Calculated properties

| Compound | Symmetry | Theory | G-modulus [GPa] | Young's modulus E [GPa] | experimental value |
|---|---|---|---|---|---|
| MnSn$_{4}$ | No. 229 | r2SCAN meta-GGA | 30 | 75 | - |
| OsSi$_{2}$ | No. 64 | r2SCAN meta-GGA | 135 | 336 | - |
| Cs5SnBiP2 | P21/c | r2SCAN+rVV10 | 10 | 24 | - |
| Al$_{6}$La$_{6}$Sb$_{11}$Sn$_{36}$ | No. 164 | r2SCAN meta-GGA | 26 | 65 | - |
| Al$_{3}$B$_{3}$Ga$_{2}$O$_{12}$ | No. 14 | r2SCAN meta-GGA | 131 | 328 | - |
| Cs2Te3 | Cmc21 | r2SCAN+rVV10 | 7.9 | 19.8 | - |
| WB | Pnma | r2SCAN meta-GGA | 155 | 407 | WB (β, orthorhombic Bf CrB-type, Cmcm): Young's modulus = 608 GPa |
| PtI2 | Pmna | r2SCAN meta-GGA | 3 | 7 | - |
| PbRe2O8 | P-3 | r2SCAN meta-GGA | 11 | 27 | - |
| Y3Se4 | C2/m | r2SCAN+rVV10 | 35 | 86 | - |
| BOs$_{2}$ | No. 194 | r2SCAN meta-GGA | 212 | 538 | - |
| AsPt$_{3}$Te | No. 166 | r2SCAN+D4 | 29 | 78 | - |